{"compound": "tetragonal LiEu2Zn", "space_group": "P4/mmm", "method": "r2SCAN+rVV10", "ΔHf [eV/atom]": -0.1}
{"compound": "orthorhombic Ca3SnTe4", "space_group": "Cmmm", "method": "r2SCAN+rVV10", "ΔHf [eV/atom]": -1.5}
{"compound": "hexagonal VRu15", "space_group": "P-6m2", "system": "no spin", "method": "r2SCAN meta-GGA", "ΔHf [eV/atom]": 0.0}
{"compound": "monoclinic MnGeO3", "method": "r2SCAN+U+rVV10", "ΔHf [eV/atom]": -2.0}
{"compound": "Ca2LaGeN", "space_group": "P4/mmm", "method": "r2SCAN+rVV10", "ΔHf [eV/atom]": -1.1}
{"compound": "trigonal Cu2Au", "space_group": "P-3m1", "method": "r2SCAN meta-GGA", "ΔHf [eV/atom]": 0.1}
{"compound": "monoclinic CaNiGe2O6", "space_group": "C2/c", "method": "HSE06 hybrid DFT", "ΔHf [eV/atom]": -2.0}
{"compound": "half-Heusler LiMgBi", "space_group": "F-43m", "method": "r2SCAN+rVV10", "ΔHf [eV/atom]": -0.5}
{"compound": "NaCl-type LaN", "method": "r2SCAN meta-GGA", "ΔHf [eV/atom]": -1.5, "experimental value": "formation enthalpy = -71.5 kcal/mol (298 K)"}
{"compound": "cubic TiCu3", "space_group": "Pm-3m", "method": "r2SCAN+rVV10", "ΔHf [eV/atom]": 0.1}
{"compound": "cubic Na3SbTe3", "space_group": "P2_13", "method": "r2SCAN+rVV10", "ΔHf [eV/atom]": -0.8}
{"compound": "triclinic Sc2V3O8", "space_group": "P-1", "method": "r2SCAN+U", "ΔHf [eV/atom]": -3.1}